Simulation summary

crystal & system & method & remark & result \\
\hline
Si(111), with one H on each top Si atom & band of the umbrella of CH3 bonded to Si (3 modes per cell) at the reacting site after the step Si-H* + SiMe3(NMe2) → Si-SiMe3* + HNMe2, 1.2 nm² cell & rev-vdW-DF2 & not checked against measurements; the product may have lower forms & integrated IR absorption intensity per cell, polarised along the surface normal 2.3 km/mol \\
OH-terminated α-cristobalite SiO$_2$(101) with 4.9 single Si-OH groups per nm² & band of the skeletal bend at N bonded to two C and Hf (mixed with the Hf-N stretch of N bonded to two C and Hf; rock of CH3 bonded to N; one mode per cell) at the reacting site before the step O-Hf(C5H5)(NMe2)2* → O-HfH(C5H5)(NMe2)* + MeN=CH2 (earlier: HfCp(NMe2)3 binds at O-H and loses NMe2 as HNMe2), 1.6 nm² cell & rev-vdW-DF2 & not checked against measurements & integrated IR absorption intensity per cell, polarised along the surface normal 0.2 km/mol \\
β-Si$_3$N$_4$(0001) surface terminated with 6.0 NH$_2$ and 6.0 NH per nm² & band of the Si-N stretch of NH2 bonded to Si (mixed with the motion of the slab's own bonds; 3 modes per cell) at the reacting site before the step N-H* + Hf(NEtMe)4 → N-Hf(NEtMe)3* + HNEtMe, 1.5 nm² cell & GGA-PBEsol & not checked against measurements; rough, from few k-points & integrated IR absorption intensity per cell, summed over both in-plane polarisations 150 km/mol \\